Calculated properties

r2SCAN meta-GGA gives the (001) surface of tetragonal Ni2BaGe2 (I4/mmm, No. 139) (terminated by a half layer of Ba, with Ge beneath) a Δz of surface Ba (positive away from the slab center) of -0.28 Å.
r2SCAN meta-GGA gives the (001) surface of natrite (Na2CO3) (terminated by a half layer of Na, with 2 O beneath) a Δz of surface Na (positive away from the slab center) of 0.05 Å.
r2SCAN meta-GGA predicts that the (100) surface of orthorhombic Ru7TiO16 (Immm, No. 71) (terminated by 4 O, with TiRu7O8 beneath) has a Δz of surface O (positive away from the slab center) of 0.00 Å.
r2SCAN meta-GGA gives the (11-20) surface of In2(CN2)3 (R-3c) (ending in CN4 over 2 C) a Δz of surface C (positive away from the slab center) of -0.06 Å and a Δz of surface N (positive away from the slab center) of -0.04 Å.